CoMnNbHf (F4̄3m, #216), neutral vacant Hf site, cell size N_atoms = 32 by GGA-PBEsol -> density of states within about 0.4 eV of the Fermi level 0.750 states/eV per atom, spin polarisation near the Fermi level 16.38 %, net spin moment of the cell 4.926 μB, largest spin moment on one atom 0.916 μB
Ru₄Sc₃Si (P4/mmm, #123), neutral Ru antisite on the Si site, cell size N_atoms = 32 by r²SCAN -> density of states within about 0.4 eV of the Fermi level 0.745 states/eV per atom
kotulskite (PdTe) (P63/mmc) by BEEF-vdW -> density of states within about 0.4 eV of the Fermi level 0.559 states/eV per atom
GeSiC (P1, #1), As-on-Ge substitution (site 3 of 4), 1 in every 8 substituted by HSE -> density of states within about 0.4 eV of the Fermi level 0.070 states/eV per atom
Ag₁₇InTe₁₂ (C2, #5) by HSE -> density of states within about 0.4 eV of the Fermi level 0.345 states/eV per atom
Ti₃Se₄ (P6₃/m, #176), W-on-Ti substitution, 1 in every 12 substituted by r²SCAN (remark: doubtful: the average over energy may be far from the value at the Fermi level itself, and can even change the other way) -> density of states within about 0.4 eV of the Fermi level 0.594 states/eV per atom
IrMg₂Ca (Cmcm, #63), Ag-on-Mg substitution, 1 in every 16 substituted by optB88-vdW -> density of states within about 0.4 eV of the Fermi level 0.420 states/eV per atom
Al₁₂W (Im3̄, #204), Cd-on-Al substitution, 1 in every 24 substituted by r²SCAN -> density of states within about 0.4 eV of the Fermi level 0.356 states/eV per atom
ZnAg₃Sc₂Mg₂ (P4̄m2, #115), neutral Ag antisite on the Sc site, cell size N_atoms = 32 by r2SCAN+SOC -> density of states within about 0.4 eV of the Fermi level 0.510 states/eV per atom
Ni₇Nb₆ (R3̄m, #166) by r²SCAN -> density of states within about 0.4 eV of the Fermi level 1.070 states/eV per atom
Zn₅Au (P6̄2m, #189) by rMS-RPBEl -> density of states within about 0.4 eV of the Fermi level 0.173 states/eV per atom
Al₃NiRhPt (I4/mmm, #139) by optB88-vdW -> density of states within about 0.4 eV of the Fermi level 0.391 states/eV per atom